Q: What does DFT-r2SCAN give for Al₃BP₃As (Pmm2, orthorhombic) (remark: doubtful)?
A: The hole eff. mass (directional harmonic avg.) is 0.323 m0.

Q: What does DFT-r2SCAN give for Ag2Bi2S3Se (C2) (remark: doubtful)?
A: The hole eff. mass (directional harmonic avg.) is 1.052 m0.

Q: What does r²SCAN+rVV10 give for NaBe₄P₃ (R3̄m, rhombohedral)?
A: The hole eff. mass (directional harmonic avg.) is 0.435 m0.

Q: What does DFT-r2SCAN give for ordered Ba₁.₅Sr₀.₅AuO₂Br (Cm, monoclinic)?
A: The hole eff. mass (directional harmonic avg.) is 5.279 m0.

Q: What does DFT-r2SCAN give for Y₂S₂Se (Immm, orthorhombic)?
A: The hole eff. mass (directional harmonic avg.) is 0.705 m0.

Task: estimate the r²SCAN+D3(BJ)-ATM result for Cd₂Zn₅S₇ (R3m, rhombohedral).
Answer: hole eff. mass (directional harmonic avg.) 0.613 m0

Q: What does mBJ give for LiAlSn2O6 (R3) (remark: doubtful)?
A: The hole eff. mass (directional harmonic avg.) is 2.529 m0.

Task: estimate the DFT (LDA) result for NaLi₂AcP₂ (P3̄m1, trigonal).
Answer: hole eff. mass (directional harmonic avg.) 0.426 m0, modulus of rigidity (Hill average) 44.80 GPa, VRH Young's modulus 106.6 GPa, stiffness matrix element C11 119.6 GPa and stiffness matrix element C12 27.23 GPa

Task: estimate the DFT (LDA) result for Cs₂SrMnI₄Br₂ (I4/mmm, tetragonal).
Answer: hole eff. mass (directional harmonic avg.) 0.854 m0 and largest atomic spin magnetic moment 4.311 μB

Task: estimate the DFT-PBEsol result for KBa₂SbO (P4/mmm, tetragonal) (remark: doubtful: the gap is so narrow that the bands may be inverted).
Answer: hole eff. mass (directional harmonic avg.) 0.142 m0

Task: estimate the DFT-r2SCAN result for CsNa₂Sb (R3̄m, rhombohedral).
Answer: hole eff. mass (directional harmonic avg.) 0.348 m0

Task: estimate the TASK result for TlNbO₄ (P2/c, monoclinic) (remark: doubtful).
Answer: hole eff. mass (directional harmonic avg.) 1.043 m0

Task: estimate the SG4 result for SrB₂C₂ (I4/mcm, tetragonal) (remark: doubtful: the gap is so narrow that the bands may be inverted).
Answer: hole eff. mass (directional harmonic avg.) 0.502 m0

Q: What does r²SCAN+D3(BJ) give for Sr₂InBiO₆ (C2/m, monoclinic) (remark: doubtful)?
A: The hole eff. mass (directional harmonic avg.) is 0.853 m0.

Q: What does DFT-r2SCAN give for SrZrP₂O₈ (C2/m, monoclinic) (remark: doubtful)?
A: The hole eff. mass (directional harmonic avg.) is 5.386 m0.

Task: estimate the DFT-PBEsol result for KLu2F7 (Cmmm) (remark: doubtful).
Answer: hole eff. mass (directional harmonic avg.) 3.777 m0

Q: What does DFT-PBEsol give for magnesium germanium nitride (P3m1, trigonal) (remark: doubtful: the gap is so narrow that the bands may be inverted)?
A: The hole eff. mass (directional harmonic avg.) is 0.370 m0.

Q: What does DFT-PBEsol give for PbSb2O6-type CaSb2O6 (P-31m) (-4.5% biaxial strain in the (0001) plane, other dimensions held) (remark: doubtful)?
A: The hole eff. mass (directional harmonic avg.) is 2.334 m0.

Q: What does DFT-r2SCAN give for Cs3RbN6I2 (P4) (remark: doubtful)?
A: The hole eff. mass (directional harmonic avg.) is 4.383 m0.

Q: What does r²SCAN+rVV10 give for Ca₂LaNbO₆ (R3, rhombohedral)?
A: The hole eff. mass (directional harmonic avg.) is 2.902 m0.

Task: estimate the vdW-DF3-opt1 result for Rb₂NbO₃F (I4mm, tetragonal).
Answer: hole eff. mass (directional harmonic avg.) 1.670 m0

Q: What does DFT-r2SCAN give for ordered Cd₀.₂₅Zn₀.₇₅O (P4̄m2, tetragonal)?
A: The hole eff. mass (directional harmonic avg.) is 0.388 m0.

Task: estimate the vdW-DF3-opt2 result for LiZrPtIn (F4̄3m, cubic).
Answer: hole eff. mass (directional harmonic avg.) 0.744 m0, modulus of rigidity (Hill average) 64.57 GPa, VRH Young's modulus 165.6 GPa, stiffness matrix element C11 175.9 GPa and stiffness matrix element C12 101.8 GPa

Task: estimate the DFT-r2SCAN result for RbCdTlCl₆ (P312, trigonal) (remark: doubtful).
Answer: hole eff. mass (directional harmonic avg.) 6.576 m0

Task: estimate the WC result for LiLa₂AuO₂Se₂ (P4̄m2, tetragonal).
Answer: hole eff. mass (directional harmonic avg.) 0.463 m0

Q: What does DFT-r2SCAN give for ordered NaBeAs₀.₅P₀.₅ (C2/m, monoclinic)?
A: The hole eff. mass (directional harmonic avg.) is 0.381 m0, the Γ-point frequency of the computational cell's topmost phonon branch is 642.8 1/cm and the excess enthalpy over a mechanical mixture of P63/mmc NaBeP and P63/mmc NaBeAs is 2.682 meV/atom.

Task: estimate the DFT-PBEsol result for Ba₂ZnO₂Br₂ (C2/m, monoclinic) (remark: doubtful: two programs disagree under PBEsol).
Answer: hole eff. mass (directional harmonic avg.) 2.620 m0

Q: What does DFT-HSE06 give for ordered Sn₀.₄Ge₀.₆Se₀.₂Te₀.₈ (Imm2, orthorhombic) (remark: doubtful: the gap is so narrow that the bands may be inverted)?
A: The hole eff. mass (directional harmonic avg.) is 0.116 m0.

Task: estimate the DFT-PBEsol result for ordered Hg₀.₃₇₅Zn₀.₆₂₅S (P3m1, trigonal).
Answer: hole eff. mass (directional harmonic avg.) 0.290 m0, modulus of rigidity (Hill average) 24.99 GPa, VRH Young's modulus 66.93 GPa, stiffness matrix element C11 98.72 GPa and stiffness matrix element C12 52.36 GPa

Task: estimate the AM05 result for Sr₃Sn₂O₇ (Cmmm, orthorhombic).
Answer: hole eff. mass (directional harmonic avg.) 1.107 m0

Q: What does DFT-PBEsol give for CaMg₃As₂N₆ (P1, triclinic)?
A: The hole eff. mass (directional harmonic avg.) is 1.474 m0, the modulus of rigidity (Hill average) is 63.09 GPa, the VRH Young's modulus is 162.4 GPa, the Γ-point frequency of the computational cell's topmost phonon branch is 843.3 1/cm, the excess enthalpy over a mechanical mixture of Cmc21 Mg₂AsN₃ and Cmc21 Ca₂AsN₃ is 13.67 meV/atom and the Poisson's ratio (Hill) is 0.287.

Task: estimate the GLLB-SC result for ordered MgGe₀.₅Si₀.₅P₂ (I4̄, tetragonal).
Answer: hole eff. mass (directional harmonic avg.) 0.401 m0